First-principles data

Nb2Al (I4/mmm) by DFT (r2SCAN) => volume 17.4 Å³/atom
AuLiZn2 (Fm-3m) by r2SCAN, from the optical spectrum => plasma energy of the free electrons 8.96 eV
HgSn2S5 (P21/m) by r2SCAN+rVV10, averaged at 300 K => mean hole mass 1.04 mₑ
Hf2N3Sr (P-3m1) by DFT-PBEsol => phonon-limited resistivity at 300 K along the best direction 20.11 μΩ cm, ratio of the highest to the lowest resistivity by direction 1.24, phonon-limited resistivity at 77 K by Ziman's formula 2.09 μΩ cm, rise of the phonon-limited resistivity with temperature at 300 K 0.44 % per K, Drude lifetime of the electrons at 300 K 9.3 fs, plasma energy in PBEsol 4.94 eV
MoN2Sc (P63/mmc) by r2SCAN+rVV10 => magnetic moment 0.00 μB/atom
lanthanum hexaboride (Pm-3m) by PET-MAD => rise of pressure for each kelvin at fixed volume and 300 K by a learned potential 3.43 MPa/K
Ag2LuO4Sc (R-3m) by hybrid DFT (HSE06) => calculated band gap 3.52 eV
BaCu2O2 (I41/amd) by Boltzmann equation in r2SCAN => share of the lattice thermal conductivity that is tunnelling between modes at 300 K by the Boltzmann equation in r2SCAN 11 %, mean lattice thermal conductivity at 300 K by the Boltzmann equation in r2SCAN 2.89 W/(m K)